Simulation summary

Calculations on the (10-1) Sc6SiS5 surface (space group C2/m, No. 12) with r²SCAN yield a work function Φ of 3.0 eV.
With r²SCAN, we obtain for the (20-23) surface of BaCaGa4 (space group P6/mmm) a work function Φ of 3.0 eV.
Calculations on the (10-11) TiBeGe surface (space group P6_3/mmc, No. 194) with r²SCAN yield a work function Φ of 3.9 eV.
With r²SCAN, we obtain for the (20-21) surface of Ru2B (space group P63/mmc) a work function Φ of 4.9 eV.
With r²SCAN, we obtain for the (110) Pd2AgHg surface (space group P4/mmm, No. 123) a work function Φ of 4.7 eV.
With r²SCAN, we obtain for the (010) Nb2Ni surface (space group Fmmm, No. 69) (spin-paired calculation) a work function Φ of 4.2 eV.
With r²SCAN, we obtain for the (110) ScRh2Ga9 surface (space group I4/m, No. 87) a work function Φ of 4.2 eV.
With r²SCAN, we obtain for the (110) LiGa2Al surface (space group P4/mmm, No. 123) a work function Φ of 4.0 eV.
With r²SCAN, we obtain for the (0001) LaAl2Si2 surface (space group P-3m1, No. 164) a work function Φ of 4.3 eV.
Calculations on the (103) Pd3PtAl4 surface (space group I4/mmm, No. 139) with r²SCAN yield a work function Φ of 4.3 eV.
Calculations on the (20-23) BaCaHg4 surface (space group P6/mmm, No. 191) with r²SCAN yield a work function Φ of 2.9 eV.
With r²SCAN, we obtain for the (191) surface of Pd5Au2In2 (space group Cmcm) a work function Φ of 4.8 eV.
With r²SCAN, we obtain for the (110) surface of YNiZnSi2 (space group I-4m2) (no spin) a work function Φ of 4.1 eV.
Calculations on the (10-17) RuRh3 surface (space group R-3m, No. 166) with PBEsol yield a work function Φ of 5.0 eV.
With r²SCAN, we obtain for the (10-10) MgZn2-type YTc2 surface a work function Φ of 3.1 eV.
Calculations on the (041) Hf2TaAl surface (space group Cmcm, No. 63) with r²SCAN yield a work function Φ of 3.9 eV.
With r²SCAN, we obtain for the (110) MgCo surface (space group Fd-3m, No. 227) a work function Φ of 3.4 eV.
With r²SCAN, we obtain for the (100) PtGe2 surface (space group Pnnm, No. 58) a work function Φ of 4.7 eV.
With r²SCAN, we obtain for the (211) Pt6HfO8 surface (space group Fm-3m, No. 225) a work function Φ of 5.9 eV.
With r²SCAN, we obtain for the (310) 3C-BaRuO3 surface a work function Φ of 3.6 eV.
In experiments on Mo2N (phase not stated), the work function is 5.33 eV. With r²SCAN, we obtain for the (105) Mo2N surface (space group I4_1/amd, No. 141) a work function Φ of 3.8 eV.
With r²SCAN, we obtain for the (010) Na2CaTi3W3FeCo5As9 surface (space group Cm, No. 8) (spin-paired calculation) a work function Φ of 4.1 eV.
Calculations on the (10-13) DyZrB4 surface (space group P6/mmm, No. 191) with r²SCAN yield a work function Φ of 3.1 eV.
With r²SCAN, we obtain for the (111) LaPt surface (space group Cmcm, No. 63) a work function Φ of 2.9 eV.
With r²SCAN, we obtain for the (102) Sc6O5N surface (space group Pmmm, No. 47) a work function Φ of 2.5 eV.
Calculations on the (001) YRe2SiC surface (space group Cmcm, No. 63) with r²SCAN yield a work function Φ of 3.5 eV.
With r²SCAN, we obtain for the (001) Ta2NbRu3 surface (space group Pmma, No. 51) a work function Φ of 4.4 eV.
With r²SCAN, we obtain for the (12-32) Nb19Ge5 surface (space group P-3, No. 147) a work function Φ of 3.8 eV.
With PBEsol, we obtain for the (112) Zr2MoN2 surface (space group I4/mmm, No. 139) a work function Φ of 3.1 eV.
With r²SCAN, we obtain for the (221) WMoTc2 surface (space group Fm-3m, No. 225) a work function Φ of 4.3 eV.
With r²SCAN, we obtain for the (110) D022 TaNi3 surface (spin-paired calculation) a work function Φ of 4.6 eV.
Calculations on the (331) Zr6ReOs2 surface (space group Cmcm, No. 63) with r²SCAN yield a work function Φ of 4.1 eV.